Calculated properties

ScP2 [C2/m]; DFT-r2SCAN; average volume per atom: 19 Å³/atom